DFT results

Compound, Case, Method, Remark, Result
gas-phase reaction SiF(OCH3)3 + CH3OH → Si(OCH3)4 + HF, -, PW6B95-D3(BJ)//ωB97X-D3(BJ), the same calculation in ωB97M-V missed its lab check on activation energies, "ΔH‡ (298 K, singlet path, vs. separated reactants) 87.8 kJ mol⁻¹"
the reaction Cu(Me-amd)* → Cu(CH3NC(CH3)NCH2)* + H* on Al/Cu-terminated η2-CuAl(001) (axes b < c < a), "Me-amd: N,N'-dimethylacetamidinate", harmonic transition-state theory on optB88-vdW//rev-vdW-DF2, "the same calculation in rev-vdW-DF2 missed its lab check on barriers; the barrier may be too low, as DFT didn't follow the whole path", log10 of the rate constant of the forward reaction in s⁻¹ at 200 °C -1.2; log10 of the rate constant of the forward reaction in s⁻¹ at 300 °C 1.3; log10 of the rate constant of the forward reaction in s⁻¹ at 400 °C 3.0; log10 of the reverse reaction rate per site in s⁻¹ at unit coverages and 300 °C 0.1; reactive sticking coefficient at 300 °C (log10) 0.0